First-principles data

We ran r2SCAN+rVV10 on glassy Hf₀.₈₃Ba₀.₁₇OxNy (N/(N+O) = 0.5) (remark: a learned potential made the glass) and found that its density ρ is 8.943 g/cc, its E is 123 GPa, its average number of nearest neighbors per cation is 5.83, its bond length (mean) is 2.274 Å and its ΔE_form is -2.62 eV/atom.